{"formula": "gaseous Cu(NCMe)", "case": "name: (acetonitrile)copper", "xc": "ωB97M-V//ωB97X-D3(BJ)", "remark": "not checked against measurements", "adiabatic ionization energy [eV]": 5.40}
{"formula": "gaseous Ga(NEt2)", "case": "name: (diethylamido)gallium", "xc": "PBE0-D3(BJ)//ωB97X-D3(BJ)", "remark": "not checked against measurements", "adiabatic ionization energy [eV]": 7.10}
{"formula": "gaseous AgF2", "case": "name: silver difluoride", "xc": "CCSD(T)//ωB97X-D3(BJ)", "remark": "not checked against measurements; a ground state's spin is unsure", "adiabatic ionization energy [eV]": 12.50}
{"formula": "gaseous RuO4", "case": "name: ruthenium tetroxide", "xc": "B2GP-PLYP-D3(BJ)//ωB97X-D3(BJ)", "remark": "not checked against measurements; the double hybrid and the other functionals disagree", "adiabatic ionization energy [eV]": 13.53, "anion vertical detachment energy [eV]": 2.03}
{"formula": "gaseous AsMe(SMe)", "case": "name: (methanethiolato)(methyl)arsenic", "xc": "ωB97M-V//ωB97X-D3(BJ)", "remark": "not checked against measurements", "adiabatic ionization energy [eV]": 7.11}
{"formula": "gaseous HfF4(CO)", "case": "name: carbonyltetrafluorohafnium", "xc": "PBE0-D3(BJ)//ωB97X-D3(BJ)", "remark": "not checked against measurements; DFT may falsely share the charge between the ion's pieces", "adiabatic ionization energy (the cation is in loosely held pieces) [eV]": 12.11}
{"formula": "gaseous ZnMe(CH2SiMe3)", "case": "name: methyl(trimethylsilylmethyl)zinc", "xc": "B2GP-PLYP-D3(BJ)//ωB97X-D3(BJ)", "remark": "not checked against measurements", "adiabatic ionization energy [eV]": 8.38}
{"formula": "gaseous (CH3)3CNCH", "xc": "ωB97M-V//ωB97X-D3(BJ)", "remark": "not checked against measurements", "adiabatic ionization energy [eV]": 5.88}